First-principles data

We ran r2SCAN+rVV10 on anatase TiO2 (101) (bulk I41/amd, free-standing slab, 6 cation layers) (p(2×1), clean surfaces, 1 Si on Ti sites per 39 Å², dopants in the central layers) (remark: not checked against measurements) and found that its mean effective coordination number of Si is 5.9, its mean bond length of Si is 1.802 Å, its mean Bader charge of Si is 3.25 e and its mean change in the bond vectors far from the dopants is 0.02 Å.